First-principles data

HfZrO4 (HZO) in Pc, lanthanum–titanium complex (La_{Zr}–Ti_{Hf}), polar orthorhombic phase, Hf and Zr in alternate (001) planes, charge 0, spin 1/2, about C1 symmetry, nucleus: La with 8 O at 2.31 to 2.82 Å, part of the defect, 4.44 Å from the atom with the most spin by DFT-HSE06 (remark: a lower, rearranged state exists; the isotropic part lacks core polarization) => lanthanum-139 principal hyperfine constant closest to zero 38.6 MHz, intermediate-magnitude principal value of the HFC tensor A(¹³⁹La) 39.0 MHz, principal ¹³⁹La hyperfine coupling of largest magnitude 118 MHz
A-lanthana, yttrium–vacancy complex (Y_{La}–V_{O}), charge -1, spin 1/2, on the O site with 6 La at a mean 2.73 Å, about C1 symmetry, nucleus: La with 7 O at 2.37 to 2.91 Å, 3.73 Å from the atom with the most spin by DFT-HSE06 (remark: this charge is never the stable one; the defect's images may have set the spin's place; the isotropic part lacks core polarization) => lanthanum-139 principal hyperfine constant closest to zero 0.36 MHz, intermediate-magnitude principal value of the HFC tensor A(¹³⁹La) -10.7 MHz, principal ¹³⁹La hyperfine coupling of largest magnitude -12.7 MHz